Calculated properties

compound & symmetry & system & theory & remark & lowest stable charge [e] \\
\hline
α-gallium nitride & - & substitutional zinc impurity at the gallium site adjacent to a substitutional lithium impurity at the gallium site (Zn_Ga–Li_Ga) & HSE & shallow levels aren't counted & -3 \\
monoclinic zirconia & - & substitutional yttrium impurity at the zirconium site adjacent to a substitutional magnesium impurity at the zirconium site (Y_Zr–Mg_Zr) & HSE & shallow levels aren't counted & -3 \\
monoclinic HfO2 & P21/c & Sn on Hf's site next to Sr on Hf's site & HSE & some electrons of Sn_Hf–Sr_Hf(-4) may be the host's own; shallow levels aren't counted & -4 \\
ordered Hf0.5Zr0.5O2 & Pc & substitutional tungsten impurity at the hafnium site adjacent to a substitutional scandium impurity at the hafnium site (W_Hf–Sc_Hf), modeled as an ordered alloy & HSE & some electrons of Sc_Hf–W_Hf(-5) may be the host's own; shallow levels aren't counted & -5 \\
α-quartz silica & P3221 & substitutional sulfur impurity at the oxygen site (S_O) & HSE & shallow levels aren't counted & 0 \\
θ-alumina & - & aluminum monovacancy adjacent to a substitutional silicon impurity at the aluminum site (V_Al–Si_Al) & HSE & shallow levels aren't counted & -2 \\